According to rev-vdW-DF2//r2SCAN+rVV10, the vacancy left by removing a top In atom (originally bonded to 6 F) and 3 F on InF3 (01-12) surface (simulation cell with a 1.17 nm² cross-section parallel to the surface) (remark: not checked against measurements) has a change in energy once the other metal atoms can change sites of -0.44 eV.
According to HSE06-D3(BJ)//r2SCAN+rVV10, the vacancy left by removing a top Cu atom (originally bonded to 3 Cl) and 1 Cl on CuCl (110) surface (simulation cell with a 1.60 nm² cross-section parallel to the surface) (remark: not checked against measurements; the whole slab distorted, so it may not be the real surface) has a change in energy once the other metal atoms can change sites of -0.20 eV.
According to rev-vdW-DF2//r2SCAN+rVV10, the vacancy left by removing a top Cu atom (originally bonded to 1 O) and putting 1 H in its place on clean (111) surface of Cu2O (simulation cell with a 1.24 nm² cross-section parallel to the surface) (remark: not checked against measurements; its electronic state is in doubt) has a change in energy once the other metal atoms can change sites of -0.35 eV.